Calculated properties

| Formula | System | Method | Remark | Size of the quadrupole coupling C_Q of ²H (mean over 8 sites) [MHz] | Size of the quadrupole coupling C_Q of ²H (lowest of 8 sites) [MHz] | Size of the quadrupole coupling C_Q of ²H (highest of 8 sites) [MHz] | Scatter (1σ) of the size of the quadrupole coupling C_Q of ²H (over 8 sites) [MHz] |
|---|---|---|---|---|---|---|---|
| amorphous InGaZnO4 of low density (5.24 g/cm³) | hydroxyl's H at an O vacancy holding two H (charge +2) | LAK on r2SCAN geometries | such values missed their lab check, which had only other elements; a learned potential made the glass; some sites include a lasting rearrangement of the glass | 0.263 | 0.178 | 0.312 | 0.047 |